Simulation summary

RuCp2 adsorbed on GaN(10-10), with one OH on each top Ga and one H on each top N, adsorbed without dissociation, 1.01/nm²
functional: HSE06-D3//r2SCAN+rVV10
remark: not checked against measurements
adsorption energy (negative if bound): -0.63 eV

AlN(10-10) with one OH on each top Al and one H on each top N, with adsorbed CO, adsorbed without dissociation, 1.08/nm²
functional: ωB97M-V//r2SCAN+rVV10
remark: not checked against measurements; the surface is metastable, as it has a lower form
adsorption energy (negative if bound): -0.20 eV

AlH(CH3)2 on PF3-covered, Al-terminated RuAl(100) (PF3 coverage 1.9 nm⁻²), 1.07 nm² surface supercell
functional: r2SCAN+rVV10//rev-vdW-DF2
remark: the same calculation in rev-vdW-DF2 missed its lab check on clean surfaces; it may split as it lands
adsorption energy E_ads (negative = bound): -2.41 eV
ΔΔE_ads vs. clean surface (positive = weaker binding): -0.17 eV

O2 adsorption on fluorinated monoclinic ZrO2(001), bridging F coverage 7.5 nm⁻², adsorbed without dissociation, 0.93/nm²
functional: r2SCAN+rVV10
remark: not checked against measurements
adsorption energy (negative if bound): -0.28 eV

adsorbed WCl5 on hydroxylated bixbyite-type In2O3(111), 3.4 bridging OH/nm², adsorbed without dissociation, 0.56/nm²
functional: r2SCAN+rVV10
remark: not checked against measurements; the gap nearly closes, so it's sensitive to the cell and method; a bond of the surface opens
adsorption energy (negative if bound): -3.74 eV

C2H2 adsorbed on Si(111)-(1×1)-H with monolayer H termination of the top Si atoms, adsorbed without dissociation, 0.87/nm²
functional: r2SCAN+rVV10
remark: not checked against measurements
adsorption energy (negative if bound): -0.10 eV

Al(CH3CH(CH2)CH3)2Br adsorbed on Al-terminated D0₂₃-ZrAl3(110)
functional: RPBE//rev-vdW-DF2
remark: the same calculation in rev-vdW-DF2 missed its lab check; some starts fell apart, so it may be short-lived
adsorption energy E_ads (negative = bound): -0.21 eV
ΔEf [Al(s), HBr(g), CH4(g), H2(g) reference]: 5.03 eV

(CH3)2NNH2 adsorbed on Rh(111) precovered with 3.0 PF3 per nm², 1.01 nm² cell
functional: r2SCAN+rVV10//rev-vdW-DF2
remark: the same calculation in rev-vdW-DF2 missed its lab check on clean surfaces; the slab's lower magnetic state isn't used
adsorption energy E_ads (negative = bound): -2.30 eV
ΔΔE_ads vs. clean surface (positive = weaker binding): -0.31 eV

pyridine adsorbed on α-cristobalite SiO2(101) with 4.9 OCH3 per nm², adsorbed without dissociation, 0.61/nm²
functional: r2SCAN+rVV10
remark: not checked against measurements; distant slab atoms move, so it may depend on the cell's size
adsorption energy (negative if bound): -0.46 eV

MeOH adsorbed on bare 4H-SiC(11-20), adsorbed without dissociation, 0.93/nm²
functional: RPBE-D3//r2SCAN+rVV10
remark: the same calculation in r2SCAN+rVV10 missed its lab check; at best metastable, as a reacted form is lower in r2SCAN+rVV10
adsorption energy (negative if bound): -1.51 eV

HCHO adsorbed on Ir(111) precovered with 2.9 CH2CHCH2 per nm², 1.03 nm² cell
functional: r2SCAN+rVV10//rev-vdW-DF2
remark: the same calculation in rev-vdW-DF2 missed its lab check on clean surfaces
adsorption energy E_ads (negative = bound): -1.30 eV

EtOH adsorbed on Ge(111), with one H on each top Ge atom, coverage 0.80 per nm², intact
functional: RPBE-D3//r2SCAN+rVV10
remark: not checked against measurements
adsorption energy (negative if bound): -0.22 eV

CH4/NbSi2(10-12) (Si-terminated, Si precoverage 15.6 nm⁻²), 1.53 nm² surface supercell
functional: RPBE//rev-vdW-DF2
remark: the same calculation in rev-vdW-DF2 missed its lab check on clean surfaces; an adsorbed state may be short-lived; the layer has a lower arrangement that the search missed; the layer is metastable
adsorption energy E_ads (negative = bound): 0.11 eV
ΔΔE_ads vs. clean surface (positive = weaker binding): 0.06 eV

octafluorocyclobutane adsorbed on fluorinated bixbyite Y2O3(111), with 3.1 bridging F per nm², coverage 0.52 per nm², intact
functional: HSE06-D3//r2SCAN+rVV10
remark: not checked against measurements
adsorption energy (negative if bound): -0.53 eV

W(CO)6 adsorbed on a free monolayer of WS2, coverage 0.72 per nm², intact
functional: HSE06-D3//r2SCAN+rVV10
remark: not checked against measurements
adsorption energy (negative if bound): -0.63 eV

BCl3 adsorbed on hydroxylated α-Al2O3(1-102), with 4.1 terminal OH and 4.1 bridging OH per nm², coverage 0.82 per nm², intact
functional: r2SCAN+rVV10
remark: not checked against measurements
adsorption energy (negative if bound): -1.89 eV